1. TaMoNiAl in F-43m: PBEsol DOS within ~0.2 eV of E_F 0.497 states/eV per atom, average v_F 2.448 10⁵ m/s, G_H 72.73 GPa, aggregate Young's modulus Y (VRH) 194.5 GPa, elastic constant C11 291.9 GPa, elastic constant C12 153.1 GPa
2. NiCdGa in Amm2: PBEsol DOS within ~0.2 eV of E_F 0.437 states/eV per atom, G_H 44.78 GPa, aggregate Young's modulus Y (VRH) 117.3 GPa, Poisson's ratio (Voigt–Reuss–Hill average) 0.309, polycrystalline longitudinal sound velocity 4.506 km/s, shear sound speed (polycrystalline) 2.367 km/s
3. Ti3Au in P4/mmm, (001) biaxial strain, ε = +2%: PBEsol DOS within ~0.2 eV of E_F 0.957 states/eV per atom, average v_F 2.288 10⁵ m/s, strain-induced change in total energy 1.529 meV/atom, average in-plane stress (σ_xx + σ_yy)/2 (tensile > 0) 0.721 GPa
4. nickel disulfide (NiS2) in P-3m1, cell parameters taken from NiSe2: rVV10 DOS within ~0.2 eV of E_F 0.564 states/eV per atom, average v_F 3.026 10⁵ m/s
5. Cu3Sn2S2 in R-3m: r2SCAN+D3(BJ) DOS within ~0.2 eV of E_F 0.418 states/eV per atom
6. HfZr2 in P6/mmm, (0001) biaxial strain, ε = -0.5%: rev-vdW-DF2 DOS within ~0.2 eV of E_F 0.757 states/eV per atom, average v_F 3.900 10⁵ m/s, strain-induced change in total energy 0.797 meV/atom, average in-plane stress (σ_xx + σ_yy)/2 (tensile > 0) -1.218 GPa
7. V4GaGe in P4/mmm, +2% biaxial strain in the (001) plane: AM05 DOS within ~0.2 eV of E_F 0.834 states/eV per atom, strain-induced change in total energy 10.92 meV/atom, average in-plane stress (σ_xx + σ_yy)/2 (tensile > 0) 6.420 GPa
8. LuCuSi in P63mc, (0001) biaxial strain, ε = +3%: r2SCAN+SOC DOS within ~0.2 eV of E_F 0.133 states/eV per atom, strain-induced change in total energy 17.57 meV/atom, average in-plane stress (σ_xx + σ_yy)/2 (tensile > 0) 5.626 GPa